ωB97M-V/SMD//B3LYP-D4 predicts that the fourth transition state in the aqueous cleavage of the Si-O bond of SiF3-OSiH3 (a cluster model of SiO2) by water (helped by NH3) (3 further explicit waters, etchant at 1 mol/L, associative path; at this point: 3 H transfers) has a Si-O Wiberg bond order (bond to the leaving group) of 0.47, an intrinsic atomic orbital charge on the central Si of 1.91 e and an intrinsic atomic orbital charge on the leaving O of -0.99 e.